We ran PBEsol on r2SCAN+rVV10 geometries on a free-standing (101) film of 12 cation layers cut from polar orthorhombic (Pca21) ZrO2 (polar axis c, with 1 × (OH⁻ added on the positive face and H⁺ added on the negative face) per 37 Å² cell) (remark: not checked against measurements; sensitive to the arrangement of H) and found that its vacuum level step across the film (positive-polarization side minus negative-polarization side) is 0.16 eV.
We ran r2SCAN+rVV10 on a substrate-free HfO2 film with a thickness of 8 cation layers, cut parallel to the (011) plane of the polar Pca21 crystal (polar axis [001], NH3-covered surfaces (1 NH3/37 Å² each)) (remark: not checked against measurements; it may have no barrier to the lower form; sensitive to the arrangement of H; only metastable) and found that its vacuum level step across the film (positive-polarization side minus negative-polarization side) is -2.41 eV.